DFT (LDA) run on Au3Si [I4/mcm] (remark: doubtful: it includes the strain energy of another functional's geometry) finished: E_form = 0.09 eV atom⁻¹